Relaxed structures from a DFT study of O on C's site at the C core of the Lomer edge dislocation in SiC (F-43m)

They can include metastable forms and reference structures, such as a clean host or a free molecule. Learned potentials proposed many of the starting structures, and made any amorphous part.

The defect in the dipole's cell (C279OSi280, charge +1, net moment 1 μB), relaxed in r2SCAN:
560
Lattice="15.3561 -15.482 -1.5404 15.3562 15.482 1.5401 0 0 12.3218" pbc="T T T"
Si 15.305 -13.821 0.001
C 13.897 -12.651 0.001
C 16.958 -12.726 0.001
Si 15.747 -9.397 0.001
Si 18.827 -9.443 0.001
Si 12.738 -9.32 0.001
Si 9.727 -9.194 0.001
C 20.431 -8.354 0.001
C 14.273 -8.267 0.001
C 17.311 -8.305 0.001
C 8.187 -8.194 0.002
C 11.266 -8.212 0.001
Si 6.648 -5.156 0.002
Si 9.727 -5.156 0.001
Si 12.735 -5.069 0.001
Si 15.732 -4.988 0.001
Si 18.82 -4.948 0.001
Si 21.964 -4.882 0.002
Si 25.121 -4.882 0.001
C 8.188 -4.175 0.002
C 5.178 -4.057 0.002
C 11.197 -4.057 0.002
C 14.165 -3.907 0.001
C 17.216 -3.86 0.002
C 20.341 -3.789 0.002
C 26.747 -3.788 0.002
C 23.544 -3.692 0.001
Si 7.038 -1.036 0.002
Si 9.339 -1.036 0.002
Si 4.175 -0.676 0.001
Si 12.201 -0.676 0.001
Si 1.123 -0.582 0.002
Si 15.253 -0.581 0.002
Si 18.354 -0.514 0.001
Si 28.733 -0.515 0.001
Si 21.539 -0.366 0.003
Si 25.545 -0.367 0.003
C 15.06 -14.905 1.542
Si 14.075 -11.564 1.544
Si 17.121 -11.632 1.542
C 18.756 -10.562 1.541
C 15.66 -10.491 1.541
C 12.672 -10.377 1.541
Si 8.187 -7.173 1.543
Si 11.272 -7.183 1.54
Si 14.288 -7.195 1.542
Si 17.325 -7.193 1.541
Si 20.434 -7.206 1.541
Si 23.543 -7.21 1.542
C 6.64 -6.175 1.541
C 9.734 -6.176 1.541
C 12.776 -6.12 1.541
C 15.787 -6.083 1.541
C 18.867 -6.075 1.541
C 21.988 -6.036 1.541
Si 8.188 -3.17 1.542
Si 5.25 -3.013 1.542
Si 11.126 -3.013 1.542
Si 14.043 -2.821 1.542
Si 17.097 -2.759 1.542
Si 20.253 -2.67 1.541
Si 26.833 -2.668 1.542
Si 23.541 -2.543 1.542
C 6.771 -2.046 1.542
C 9.604 -2.047 1.542
C 3.928 -1.758 1.542
C 12.448 -1.758 1.542
C 15.468 -1.67 1.542
C 18.562 -1.609 1.542
C 28.525 -1.609 1.542
C 21.774 -1.475 1.542
C 25.313 -1.474 1.541
Si 6.231 1.435 1.542
Si 10.146 1.435 1.542
Si 3.042 1.598 1.542
Si 13.335 1.597 1.542
Si 16.426 1.659 1.542
Si 19.446 1.752 1.542
Si 27.64 1.754 1.542
Si 22.196 2.009 1.542
Si 24.88 2.018 1.542
C 8.186 2.409 1.542
C 4.774 2.655 1.542
C 11.601 2.655 1.542
C 14.773 2.757 1.542
C 17.833 2.831 1.542
C 20.739 3.057 1.542
C 26.345 3.056 1.542
O 23.542 3.27 1.54
Si 6.621 5.944 1.542
Si 9.753 5.944 1.542
Si 12.904 6.038 1.542
Si 15.983 6.084 1.542
Si 18.992 6.161 1.542
Si 22.002 6.288 1.542
C 8.187 7.11 1.542
C 11.3 7.129 1.542
C 14.419 7.178 1.542
C 17.457 7.216 1.542
C 20.463 7.271 1.542
Si 18.997 10.412 1.542
Si 12.911 10.533 1.542
Si 15.999 10.493 1.542
C 14.515 11.623 1.542
C 17.566 11.576 1.542
Si 15.315 -13.821 3.083
C 13.914 -12.652 3.082
C 16.966 -12.725 3.082
Si 15.748 -9.397 3.082
Si 18.827 -9.443 3.082
Si 12.741 -9.321 3.083
Si 9.724 -9.208 3.088
C 20.431 -8.354 3.082
C 14.274 -8.266 3.081
C 17.312 -8.305 3.081
C 8.187 -8.199 3.077
C 11.265 -8.217 3.075
Si 6.649 -5.158 3.083
Si 9.726 -5.158 3.083
Si 12.735 -5.07 3.082
Si 15.732 -4.988 3.081
Si 18.82 -4.948 3.082
Si 21.964 -4.882 3.081
Si 25.121 -4.882 3.082
C 8.188 -4.176 3.082
C 5.178 -4.058 3.082
C 11.197 -4.058 3.082
C 14.165 -3.907 3.082
C 17.216 -3.86 3.081
C 20.341 -3.789 3.081
C 26.747 -3.788 3.081
C 23.544 -3.692 3.082
Si 7.038 -1.036 3.082
Si 9.339 -1.037 3.083
Si 4.175 -0.676 3.082
Si 12.201 -0.676 3.082
Si 1.124 -0.582 3.082
Si 15.253 -0.581 3.081
Si 18.354 -0.514 3.082
Si 28.733 -0.515 3.082
Si 21.539 -0.366 3.08
Si 25.546 -0.367 3.081
C 5.893 0.377 3.082
C 10.483 0.376 3.082
C 2.794 0.515 3.082
C 13.582 0.515 3.082
C 16.672 0.576 3.082
C 19.771 0.676 3.082
C 27.318 0.677 3.081
C 22.731 1.096 3.074
C 24.358 1.096 3.073
Si 8.187 3.576 3.082
Si 4.906 3.761 3.082
Si 11.469 3.761 3.082
Si 14.609 3.85 3.082
Si 17.655 3.918 3.085
Si 20.597 4.094 3.09
Si 26.488 4.094 3.09
C 6.595 4.782 3.082
C 9.779 4.782 3.082
C 12.974 4.921 3.082
C 16.07 4.992 3.082
C 19.058 5.105 3.081
C 22.021 5.245 3.059
C 25.065 5.245 3.059
Si 11.296 8.277 3.082
Si 14.406 8.289 3.082
Si 17.443 8.287 3.082
Si 20.459 8.299 3.081
C 9.742 9.447 3.082
C 12.864 9.408 3.082
C 15.944 9.4 3.082
C 18.955 9.362 3.081
Si 14.635 12.724 3.082
Si 17.69 12.662 3.082
C 16.264 13.813 3.082
Si 23.542 4.335 3.184
C 15.065 -14.906 4.622
Si 14.078 -11.563 4.623
Si 17.124 -11.632 4.622
C 18.759 -10.561 4.622
C 15.664 -10.489 4.622
C 12.678 -10.375 4.622
Si 8.187 -7.181 4.622
Si 11.271 -7.188 4.621
Si 14.288 -7.196 4.622
Si 17.325 -7.193 4.622
Si 20.434 -7.205 4.622
Si 23.543 -7.21 4.622
C 6.641 -6.179 4.621
C 9.733 -6.18 4.621
C 12.775 -6.123 4.62
C 15.787 -6.083 4.621
C 18.867 -6.074 4.622
C 21.988 -6.035 4.622
Si 8.188 -3.172 4.623
Si 5.251 -3.014 4.622
Si 11.126 -3.014 4.622
Si 14.042 -2.821 4.622
Si 17.097 -2.759 4.621
Si 20.253 -2.668 4.62
Si 26.833 -2.666 4.62
Si 23.541 -2.54 4.621
C 6.772 -2.047 4.622
C 9.604 -2.048 4.622
C 3.928 -1.758 4.622
C 12.447 -1.758 4.622
C 15.467 -1.67 4.622
C 18.562 -1.61 4.621
C 28.526 -1.609 4.621
C 21.775 -1.472 4.619
C 25.312 -1.471 4.62
Si 6.233 1.436 4.622
Si 10.144 1.435 4.622
Si 3.047 1.598 4.622
Si 13.329 1.597 4.622
Si 16.417 1.66 4.623
Si 19.429 1.753 4.627
Si 27.656 1.756 4.627
Si 22.241 2.078 4.636
Si 24.843 2.079 4.636
C 8.186 2.409 4.622
C 4.777 2.655 4.622
C 11.598 2.655 4.622
C 14.765 2.757 4.622
C 17.816 2.83 4.623
C 20.699 3.046 4.624
C 26.387 3.047 4.624
C 23.542 3.306 4.626
Si 6.622 5.944 4.622
Si 9.753 5.944 4.622
Si 12.903 6.038 4.622
Si 15.983 6.084 4.623
Si 18.989 6.16 4.624
Si 22.005 6.274 4.628
C 8.187 7.11 4.622
C 11.299 7.129 4.622
C 14.418 7.178 4.622
C 17.456 7.217 4.621
C 20.465 7.265 4.615
Si 18.996 10.411 4.622
Si 12.911 10.533 4.622
Si 15.999 10.493 4.622
C 14.515 11.623 4.622
C 17.567 11.576 4.622
Si 15.316 -13.82 6.162
C 13.916 -12.652 6.162
C 16.967 -12.725 6.162
Si 15.75 -9.396 6.162
Si 18.828 -9.442 6.162
Si 12.741 -9.318 6.162
Si 9.731 -9.206 6.162
C 20.432 -8.353 6.162
C 14.277 -8.265 6.162
C 17.314 -8.304 6.162
C 8.187 -8.2 6.162
C 11.269 -8.211 6.162
Si 6.649 -5.161 6.162
Si 9.726 -5.161 6.162
Si 12.733 -5.073 6.162
Si 15.732 -4.988 6.162
Si 18.82 -4.948 6.161
Si 21.965 -4.881 6.162
Si 25.121 -4.881 6.162
C 8.188 -4.179 6.162
C 5.179 -4.06 6.162
C 11.196 -4.06 6.162
C 14.164 -3.909 6.162
C 17.216 -3.86 6.162
C 20.341 -3.788 6.161
C 26.746 -3.787 6.161
C 23.544 -3.691 6.161
Si 7.038 -1.037 6.162
Si 9.338 -1.037 6.163
Si 4.177 -0.676 6.162
Si 12.2 -0.676 6.162
Si 1.126 -0.583 6.163
Si 15.25 -0.582 6.163
Si 18.352 -0.515 6.162
Si 28.736 -0.516 6.163
Si 21.543 -0.368 6.165
Si 25.542 -0.368 6.165
C 5.895 0.377 6.162
C 10.481 0.377 6.163
C 2.797 0.515 6.162
C 13.579 0.515 6.162
C 16.667 0.575 6.162
C 19.764 0.672 6.163
C 27.325 0.673 6.163
C 22.726 1.065 6.16
C 24.361 1.065 6.16
Si 8.187 3.576 6.162
Si 4.907 3.761 6.162
Si 11.468 3.761 6.162
Si 14.606 3.851 6.163
Si 17.652 3.919 6.163
Si 20.601 4.1 6.168
Si 26.485 4.101 6.168
Si 23.543 4.29 6.174
C 6.595 4.783 6.162
C 9.779 4.782 6.163
C 12.972 4.922 6.163
C 16.066 4.993 6.163
C 19.052 5.107 6.163
C 22.013 5.263 6.161
C 25.073 5.263 6.161
Si 11.296 8.277 6.162
Si 14.405 8.289 6.163
Si 17.443 8.286 6.162
Si 20.46 8.294 6.162
C 9.742 9.447 6.162
C 12.863 9.408 6.162
C 15.943 9.4 6.162
C 18.956 9.36 6.16
Si 14.636 12.724 6.162
Si 17.691 12.661 6.162
C 16.265 13.812 6.162
C 15.065 -14.906 7.702
Si 14.078 -11.563 7.701
Si 17.124 -11.631 7.702
C 18.759 -10.561 7.702
C 15.664 -10.489 7.702
C 12.678 -10.375 7.702
Si 8.187 -7.181 7.702
Si 11.271 -7.188 7.703
Si 14.288 -7.195 7.703
Si 17.326 -7.192 7.702
Si 20.434 -7.205 7.702
Si 23.543 -7.209 7.703
C 6.641 -6.179 7.704
C 9.733 -6.18 7.704
C 12.775 -6.122 7.705
C 15.787 -6.082 7.703
C 18.868 -6.074 7.703
C 21.988 -6.034 7.703
Si 8.188 -3.172 7.702
Si 5.251 -3.014 7.702
Si 11.125 -3.014 7.702
Si 14.041 -2.822 7.702
Si 17.095 -2.76 7.702
Si 20.253 -2.669 7.702
Si 26.833 -2.668 7.703
Si 23.541 -2.54 7.703
C 6.772 -2.048 7.702
C 9.604 -2.048 7.702
C 3.929 -1.758 7.702
C 12.447 -1.759 7.702
C 15.465 -1.671 7.702
C 18.56 -1.611 7.702
C 28.528 -1.61 7.703
C 21.771 -1.48 7.703
C 25.316 -1.479 7.703
Si 6.234 1.436 7.702
Si 10.143 1.435 7.703
Si 3.048 1.598 7.702
Si 13.329 1.597 7.703
Si 16.415 1.66 7.703
Si 19.434 1.754 7.703
Si 27.653 1.757 7.703
Si 22.247 2.079 7.703
Si 24.837 2.081 7.703
C 8.186 2.409 7.703
C 4.778 2.655 7.702
C 11.597 2.655 7.703
C 14.764 2.758 7.703
C 17.815 2.83 7.703
C 20.7 3.046 7.703
C 26.386 3.046 7.703
C 23.543 3.313 7.702
Si 6.622 5.945 7.703
Si 9.753 5.944 7.703
Si 12.902 6.039 7.703
Si 15.98 6.085 7.703
Si 18.989 6.163 7.703
Si 21.999 6.276 7.703
C 8.187 7.111 7.703
C 11.299 7.129 7.703
C 14.417 7.179 7.703
C 17.454 7.218 7.703
C 20.461 7.272 7.703
Si 18.998 10.409 7.702
Si 12.911 10.534 7.702
Si 15.999 10.493 7.702
C 14.516 11.623 7.702
C 17.568 11.574 7.702
Si 15.315 -13.821 9.242
C 13.914 -12.652 9.242
C 16.966 -12.725 9.242
Si 15.748 -9.397 9.242
Si 18.827 -9.443 9.242
Si 12.741 -9.32 9.241
Si 9.724 -9.207 9.237
C 20.431 -8.353 9.243
C 14.274 -8.266 9.244
C 17.312 -8.305 9.243
C 8.187 -8.199 9.248
C 11.265 -8.217 9.25
Si 6.649 -5.158 9.242
Si 9.726 -5.158 9.242
Si 12.735 -5.07 9.243
Si 15.732 -4.988 9.243
Si 18.82 -4.947 9.243
Si 21.965 -4.881 9.243
Si 25.121 -4.881 9.243
C 8.188 -4.176 9.243
C 5.178 -4.058 9.243
C 11.197 -4.059 9.243
C 14.165 -3.907 9.243
C 17.216 -3.86 9.243
C 20.341 -3.788 9.244
C 26.746 -3.787 9.244
C 23.544 -3.691 9.244
Si 7.038 -1.037 9.242
Si 9.338 -1.037 9.243
Si 4.177 -0.676 9.243
Si 12.2 -0.676 9.243
Si 1.126 -0.583 9.242
Si 15.25 -0.582 9.242
Si 18.352 -0.515 9.243
Si 28.735 -0.516 9.242
Si 21.543 -0.367 9.24
Si 25.542 -0.368 9.24
C 5.895 0.377 9.243
C 10.481 0.377 9.243
C 2.797 0.515 9.243
C 13.579 0.515 9.243
C 16.667 0.576 9.243
C 19.764 0.672 9.242
C 27.325 0.673 9.242
C 22.727 1.065 9.246
C 24.361 1.065 9.246
Si 8.187 3.576 9.243
Si 4.907 3.761 9.243
Si 11.468 3.761 9.243
Si 14.606 3.85 9.242
Si 17.652 3.919 9.242
Si 20.601 4.1 9.237
Si 26.485 4.101 9.237
Si 23.542 4.29 9.231
C 6.595 4.783 9.243
C 9.779 4.782 9.243
C 12.972 4.922 9.243
C 16.066 4.993 9.243
C 19.052 5.107 9.243
C 22.013 5.263 9.244
C 25.073 5.263 9.244
Si 11.296 8.278 9.243
Si 14.405 8.29 9.243
Si 17.443 8.286 9.243
Si 20.46 8.294 9.244
C 9.742 9.448 9.243
C 12.863 9.409 9.243
C 15.943 9.4 9.243
C 18.956 9.36 9.245
Si 14.636 12.723 9.243
Si 17.691 12.661 9.243
C 16.266 13.812 9.242
C 15.06 -14.905 10.783
Si 14.075 -11.564 10.78
Si 17.121 -11.632 10.783
C 18.757 -10.561 10.783
C 15.66 -10.49 10.783
C 12.672 -10.377 10.784
Si 8.187 -7.173 10.782
Si 11.272 -7.183 10.784
Si 14.288 -7.195 10.783
Si 17.325 -7.193 10.783
Si 20.434 -7.205 10.783
Si 23.543 -7.21 10.783
C 6.64 -6.175 10.784
C 9.734 -6.176 10.784
C 12.776 -6.12 10.784
C 15.787 -6.083 10.783
C 18.867 -6.075 10.783
C 21.988 -6.035 10.783
Si 8.188 -3.171 10.783
Si 5.25 -3.013 10.783
Si 11.126 -3.013 10.783
Si 14.042 -2.82 10.783
Si 17.097 -2.759 10.783
Si 20.253 -2.668 10.785
Si 26.833 -2.666 10.785
Si 23.541 -2.54 10.784
C 6.771 -2.047 10.783
C 9.604 -2.047 10.783
C 3.928 -1.758 10.783
C 12.448 -1.758 10.783
C 15.467 -1.67 10.783
C 18.562 -1.61 10.784
C 28.526 -1.609 10.784
C 21.775 -1.472 10.786
C 25.312 -1.471 10.785
Si 6.233 1.436 10.783
Si 10.144 1.435 10.783
Si 3.047 1.598 10.783
Si 13.329 1.597 10.783
Si 16.417 1.659 10.782
Si 19.429 1.753 10.778
Si 27.656 1.756 10.778
Si 22.242 2.078 10.769
Si 24.843 2.08 10.769
C 8.186 2.409 10.783
C 4.777 2.655 10.783
C 11.598 2.655 10.783
C 14.765 2.757 10.783
C 17.816 2.83 10.782
C 20.699 3.046 10.781
C 26.387 3.047 10.781
C 23.542 3.307 10.778
Si 6.622 5.944 10.783
Si 9.753 5.944 10.783
Si 12.903 6.038 10.783
Si 15.982 6.084 10.783
Si 18.989 6.16 10.782
Si 22.005 6.274 10.777
C 8.187 7.111 10.783
C 11.299 7.129 10.783
C 14.418 7.178 10.783
C 17.456 7.217 10.784
C 20.465 7.265 10.79
Si 18.996 10.411 10.783
Si 12.91 10.534 10.784
Si 15.999 10.494 10.783
C 14.516 11.623 10.784
C 17.567 11.576 10.783
Si 23.542 4.334 12.222
C 5.893 0.377 12.323
C 10.483 0.377 12.323
C 2.794 0.515 12.323
C 13.582 0.515 12.323
C 16.673 0.576 12.323
C 19.772 0.676 12.323
C 27.318 0.677 12.324
C 22.731 1.096 12.332
C 24.357 1.096 12.333
Si 8.187 3.576 12.323
Si 4.906 3.761 12.323
Si 11.469 3.761 12.323
Si 14.609 3.85 12.324
Si 17.655 3.918 12.32
Si 20.597 4.094 12.316
Si 26.488 4.095 12.315
C 6.595 4.782 12.323
C 9.779 4.782 12.324
C 12.974 4.921 12.323
C 16.07 4.992 12.324
C 19.058 5.105 12.324
C 22.021 5.245 12.345
C 25.065 5.245 12.345
Si 11.296 8.277 12.324
Si 14.406 8.289 12.324
Si 17.443 8.287 12.323
Si 20.459 8.299 12.324
C 9.742 9.447 12.324
C 12.864 9.408 12.324
C 15.944 9.4 12.324
C 18.955 9.362 12.324
Si 14.635 12.724 12.324
Si 17.69 12.662 12.323
C 16.265 13.813 12.324
